Calculated properties

Formula; Symmetry; System; Functional; Result
NiSi; Pmmn; (010) surface, 13.1 Å film; PBEsol; electronic density of states near the Fermi level (within about 0.2 eV) 0.320 states/eV per atom
1T-CrTe2; P-3m1; sheet, 4 layers; rev-vdW-DF2; "electronic density of states near the Fermi level (within about 0.2 eV) 0.551 states/eV per atom; spin polarisation near the Fermi level 51.36 %; highest spin magnetic moment among all atomic sites 2.698 μ_B"